SrPb2SnO (P4/mmm, No. 123)
functional: DFT-LDA
remark: doubtful: the cell and its end members may not have kept one structure
energy of mixing ΔE_mix (reference states: Sr3SnO and Pb3SnO, both in space group Pm-3m): -98.82 meV per atom